Computed values

Crystal, Case, Functional, Remark, Solution energy (taking up wurtzite BeO and giving off monoclinic HfO2) [eV per Be]
a free-standing (-111) film of 6 cation layers cut from monoclinic (P21/c) Hf0.5Zr0.5O2, "Hf and Zr in alternate planes, bare, doped with 1 Be for Hf and 1 O vacancy per 44 Å² cell, dopants in the middle layers", one-shot HSE06 on r2SCAN+rVV10 orbitals and geometries, not checked against measurements, 2.974